DFT results

We ran PBEsol on r2SCAN+rVV10 geometries on a slab model of the tetragonal Hf0.5Zr0.5O2 (110) surface (P42/nmc, free-standing, 7 cation layers) (orientation given in the axes of a 3.6 × 3.6 × 5.2 Å cell, Hf planes alternating with Zr planes, both faces clean) (remark: not checked against measurements; the film left that phase as it relaxed, and what it became depends on the search) and found that its surface excess energy per unit area relative to the parent crystal, averaged over both sides is 1.271 J m-2, its E − E(bulk monoclinic P21/c) is 403.9 meV per cation and its absolute vacuum-level difference between the two surfaces is 0.09 eV. When a Ga atom (in CH4GaO; bonded to C and O, and to 2 O of the surface) of the adsorbed product of the step O-GaMe2* + H2O → O-GaMe(OH)* + CH4 (earlier: GaMe3 binds at O-H and loses Me as CH4) on amorphous InGaZnO4 with 6.9 OH per nm² (coverage 0.86 per nm²) is calculated with r2SCAN ΔSCF on r2SCAN+rVV10 geometries (remark: its lab check passed, but had no case like this; one small patch, and a learned potential made the glass; the surface is metastable, as it has a lower form; the product may have lower forms), the gallium 2p3/2 core-electron binding energy shift (ΔCEBE) from the same level in the substrate is 0.72 eV, the ΔBE_initial(Ga 2p3/2) vs. substrate peak is 0.44 eV and the final-state (screening) contribution to the Ga 2p3/2 binding energy shift from the substrate line is 0.28 eV. We ran r²SCAN on slip by 1/2[1-10] on (111) in cubic AlSb (aluminium antimonide) in F-43m, No. 216 (shuffle set, εxx = εyy = −2% with x and y in the slip plane) (remark: not checked against measurements) and found that its γ_usf, relaxed parallel as well as perpendicular to the slip plane is 875 mJ/m² and its normalised shear displacement at the peak of the γ-line, relaxed laterally and along the normal is 0.5. We ran PBEsol on wurtzite GaN with 8.33% B on the cation sublattice ((0001) film under -3% biaxial strain, one quasirandom Ga44B4N48 supercell, lowest of the unconstrained polarization-reversal paths found, 48 f.u. reversed) (remark: not checked against measurements) and found that its energy barrier to polarisation reversal, ΔEb is 124.2 meV per formula unit. When a C atom (in CH5GaN; bonded to 3 H and Ga) of the adsorbed product of the step N-GaMe2* + NH3 → N-GaMe(NH2)* + CH4 (earlier: GaMe3 binds at N-H and loses Me as CH4) on (0001) surface of β-Si3N4 with NH2 and NH coverages of 6.0 and 6.0 nm⁻² (θ = 0.67 nm⁻²) is calculated with PBEsol ΔSCF on r2SCAN+rVV10 geometries (remark: its lab check passed, but had no case like this; the product may have lower forms), the C 1s BE (vs. E_vac of the adsorbate-free surface, one-point calibration to experiment) is 287.96 eV. When the etch step (*Ge)2GeCl2 → the surface without it + GeCl2(g) (GeCl2 leaving; once the site has reacted with 1 HCl) on Ge(111) capped by a monolayer of Cl, one on each topmost Ge (in-plane supercell area: 1.25 nm2) is calculated with r2SCAN+rVV10 (remark: includes the strain of a crowded layer), the ΔZPE‡ is -0.05 eV and the ZPE correction to the reaction energy with products fully separated is -0.08 eV. We ran HSE06 on r2SCAN geometries on an O atom (bonded to 1 In, 1 Ga and 1 Zn; 3.23 Å from the defect) at an O vacancy holding one H (charge +1; as H on metal; the missing O was bonded to 2 Ga and 1 Zn; nearest metals Zn at 1.9 Å, Ga at 1.9 Å, Ga at 1.9 Å, Ga at 3.2 Å and Ga at 3.4 Å) in amorphous oxide with a metal composition of In:Ga:Zn = 1:1:4 (remark: such values missed their lab check; a learned potential made the glass) and found that its ¹⁷O quadrupolar coupling constant C_Q is 5.57 MHz. We ran rev-vdW-DF2 on SiF2* on Si-terminated NiSi2(111) and found that its shortest silicon-silicon bond from adsorbate to surface is 2.43 Å and its intramolecular F–Si bond length of the adsorbed species is 1.61 Å. We ran r2SCAN+rVV10 on the reaction SiH3Cl(g) → SiH2Cl* + H* (dissociative adsorption; SiH2Cl goes to the Ge atom and H to the Si atom) at the two atoms of one dimer (bare Si and bare Ge) on otherwise hydrogen-covered silicon (001)-(2×1) surface (2.36 nm² simulation cell) (remark: this method missed its lab check on barriers) and found that its activation barrier relative to the adsorbed state is 0.14 eV, its ETS − E(separated reactants) is -0.31 eV and its activation energy for the back reaction is 1.87 eV. When Al(C2H5)I adsorbed on the Al-terminated θ-CuAl2(001) surface is calculated with rev-vdW-DF2, the q_Bader(ads) is 0.08 e, the ΔΦ_ads at an area of 1.46 nm² per adsorbate is 0.16 eV and the upper end of the adsorbate's harmonic vibrational spectrum is 2973 1/cm. When aluminum substituting for zirconium in monoclinic zirconium oxide is calculated with DD-RSH-CAM, the shortest Al–O separation, defect charge +1 is 1.82 Å, the displacement of Al from the lattice site in charge state +1 is 0.47 Å, the shortest Al–O separation, defect charge -1 is 1.86 Å and the displacement of Al from the lattice site in charge state -1 is 0.25 Å. We ran rev-vdW-DF2 on BH3 adsorbed on a bare RuAl(110) slab (undissociated, 1.00 molecules/nm²) (remark: the same calculation in r2SCAN+rVV10 missed its lab check; partly dissociated, with a bond stretched by over 18%) and found that its Ead referenced to 0.5 B2H6 is -1.64 eV. We ran r2SCAN-D4//ωB97X-D3(BJ) on the H⁺ + OSFO2⁻ ion-pair channel of gas-phase FSO3H under electron impact (parent molecule: fluorosulfonic acid) (remark: not checked against measurements) and found that its thermochemical threshold at 0 K is 13.06 eV. We ran harmonic transition-state theory on r2SCAN+rVV10//rev-vdW-DF2 on the dissociation of adsorbed CH2CNH into adsorbed CH2CN and H on Cu(111) (remark: the same calculation in rev-vdW-DF2 missed its lab check on barriers) and found that its base-10 logarithm of the forward reaction rate constant in s⁻¹ at 200 °C is 6.1, its base-10 logarithm of the forward reaction rate constant in s⁻¹ at 300 °C is 7.6, its base-10 logarithm of the forward reaction rate constant in s⁻¹ at 400 °C is 8.7, its log10 of the reverse rate constant in s⁻¹ at 300 °C, per site at unit coverages is 4.6 and its log10 of the reactive sticking coefficient at 300 °C is -0.6. When an adlayer of SiH3 on Si-terminated HfSi(210) (axes b < c < a) (1.07 nm² cell) is calculated with r2SCAN+rVV10//rev-vdW-DF2 (remark: not checked against measurements), the mean formation energy per adsorbate at 0.9 per nm², against SiH4(g) and H2(g) is -1.08 eV, the mean formation energy per adsorbate at 1.9 per nm², against SiH4(g) and H2(g) is -1.02 eV, the mean formation energy per adsorbate at 2.8 per nm², against SiH4(g) and H2(g) is -1.04 eV, the mean formation energy per adsorbate at 3.7 per nm², against SiH4(g) and H2(g) is -1.07 eV, the mean formation energy per adsorbate at 4.7 per nm², against SiH4(g) and H2(g) is -0.93 eV and the mean formation energy per adsorbate at 5.6 per nm², against SiH4(g) and H2(g) is -0.87 eV. When the reaction TaBr5* + H* → TaBr4* + HBr* on Si-terminated TaSi2(10-12) is calculated with RPBE//rev-vdW-DF2 (remark: this method puts whole depositions too far uphill), the ΔE of reaction with adsorbates at infinite separation is 0.42 eV. We ran r2SCAN+rVV10 on ClF3 on hydroxylated α-Al2O3(0001) with 15.3 bridging OH per nm² (undissociated, 0.73 molecules/nm²) and found that its surface deformation energy is 0.32 eV, its E_def(adsorbate) is 0.21 eV, its interaction energy of the strained adsorbate and surface in the distortion/interaction analysis is -1.74 eV, its nonlocal dispersion contribution to the adsorption energy is -0.23 eV, its adsorption ΔZPE is 0.02 eV and its highest normal-mode wavenumber of the adsorbate in the harmonic approximation is 616 1/cm. When an In atom (bonded to 5 O at 2.07 to 2.29 Å) in amorphous oxide with a metal composition of In:Ga:Zn = 1:3:2 (sample 5, generated by quenching, no defect introduced) is calculated with r2SCAN with semicore states (remark: such values missed their lab check, which had only other elements; a learned potential made the glass), the ¹¹⁵In C_Q is 113 MHz. When an isolated neutral Ca–Rh atom pair (lowest-energy state found, zero impact parameter, as a function of c.m. collision energy) is calculated with scalar-relativistic ωB97M-V (remark: not checked against measurements), the apsis of the collision at 1000 eV is 0.581 Å and the apsis of the collision at 3000 eV is 0.3978 Å. When Si vacancy in Hf2Si in I4/mcm is calculated with r2SCAN + dilute-defect thermodynamics (remark: not checked against measurements), the effective energy of formation of the defect at low temperature, stoichiometric crystal is 2.70 eV. We ran rev-vdW-DF2 on Rh(C2H4)2(acac) adsorbed on Rh(111) precovered with 23.5 B per nm² (1.57 nm² cell, acac: acetylacetonate) (remark: this method missed its lab check on clean surfaces; an adsorbed state may be short-lived; it may split as it lands; the layer has a lower arrangement that the search missed; the search may have missed a lower arrangement of the layer; it binds differently on the clean surface) and found that its adsorption energy difference from the bare surface (positive if weaker) is 0.42 eV. When wurtzite GaN co-doped with Zn (25% of cation sites) and Nb (12.5% of cation sites) (zero stress, one Ga30Zn12Nb6N48 SQS supercell, coherent switching path through the planar layered-hexagonal structure) is calculated with r2SCAN+rVV10, the mean anion shift relative to the cation sublattice is 1.267 Å and the average effective charge carried by an anion during switching is -2.99 e. We ran HSE06 on Rh on Hf's site in monoclinic HfO2 in P21/c (in its lowest form at each charge) (remark: the supercell may bias an open shell's anisotropy; not checked against measurements) and found that its slope of the defect formation energy versus biaxial strain in the (001) plane (tensile positive) for charge state 0 is 123 meV/% and its strain coefficient of the formation energy for uniaxial stress along [100], tension positive, charge state q = 0 is 8 meV/%. When a short-circuited Cu(001)/Hf0.5Zr0.5O2(001)/Cu(001) capacitor with the film in the ferroelectric Pca2_1 phase (idealized single-domain stack with sharp interfaces, ordered alloy film of 8 cation planes, its in-plane lattice imposed on cubic close-packed Cu, polarization taken as the change from cubic fluorite) is calculated with RPBE on r2SCAN+rVV10 geometries (remark: the same calculation in r2SCAN+rVV10 missed its lab check; includes any change in the interface's bonding), the n-type SBH difference between polarization states (away from minus toward the electrode) is -0.06 eV. We ran rev-vdW-DF2 on CHC(CH)NCH* on Si-terminated CoSi2(111) and found that its closest C(ads)–Si(surf) contact is 1.84 Å, its closest C(ads)–Co(surf) contact is 2.06 Å, its r_max(C–H), adsorbate-internal bonds is 1.10 Å, its r_max(C–N), adsorbate-internal bonds is 1.35 Å and its r_max(C–C), adsorbate-internal bonds is 1.49 Å. We ran rev-vdW-DF2 on bilayer SnS2 (antiparallel, AbC AcB stacking) (out-of-plane pressure of 4 GPa, stacking labeled bottom to top, anions in uppercase) (remark: not checked against measurements; sensitive to the choice of valence shells) and found that its interlayer separation measured between the facing planes of atoms is 2.502 Å. When the surface reaction CH3C(C)CCH2_ads → CH3CC_ads + CH2C_ads over Ru(0001) is calculated with rev-vdW-DF2 (remark: this method missed its lab check), the activation energy (Ea) relative to the adsorbed reactant state is 0.90 eV. We ran transition-state theory on HSE06-D3(BJ)//r2SCAN+rVV10 on AsH3 adsorbed on Si(100)-(2×1), with one H on each dimer atom (1.18 nm² cell) (remark: not checked against measurements) and found that its base-10 logarithm of the rate constant for desorption of the intact molecule in s⁻¹ at 150 °C is 11.9, its base-10 logarithm of the rate constant for desorption of the intact molecule in s⁻¹ at 250 °C is 12.4, its base-10 logarithm of the rate constant for desorption of the intact molecule in s⁻¹ at 350 °C is 12.7 and its base-10 logarithm of the rate constant for desorption of the intact molecule in s⁻¹ at 450 °C is 12.9. When cyclo-C(CH2CH3)CH2CH2CHCH adsorbed on Mo(110) is calculated with rev-vdW-DF2, the q_Bader(ads) is -0.93 e, the ΔΦ_ads at an area of 1.12 nm² per adsorbate is -0.93 eV and the upper end of the adsorbate's harmonic vibrational spectrum is 3019 1/cm. When single W adatom on a free-standing pristine InSe monolayer (relaxed adsorption geometry) is calculated with r2SCAN+rVV10 (remark: this method missed its lab check), the out-of-plane distance from the center plane of the sheet is 4.33 Å. We ran ωB97M-V//ωB97X-D3(BJ) on the gas-phase dissociation MgH(OEt)⁻ → Mg(OEt) + H⁻ (remark: not checked against measurements) and found that its ΔE of dissociation at 0 K is 2.42 eV. When the prereaction complex for the ligand exchange RhF6(g) + Si2H6(g) → RhHF5(g) + SiH3SiH2F(g) (quartet PES) is calculated with PW6B95-D3(BJ)//ωB97X-D3(BJ) (remark: not checked against measurements), the H_rel (298 K, separated reactants as zero) is -233.5 kJ/mol.